1. GeAs₂O₇ (space group P2₁, no. 4): r2SCAN density 4.22 g/cm³, energy above competing phases 15 meV/atom, cohesive energy 4.30 eV/atom
2. HgSc₂SnS₆ (space group I4₁/amd, no. 141), (112)-oriented surface: r²SCAN+rVV10 ionization energy 6.25 eV
3. Sn₄SF₆ (space group R3, no. 146): r²SCAN+rVV10 volume 18.8 Å³/atom
4. Dy₁₂TiSi₁₁O₄₁ (space group Cm, no. 8): r2SCAN hole self-trapping energy 1.47 eV, depth of the self-trapped hole's level 3.16 eV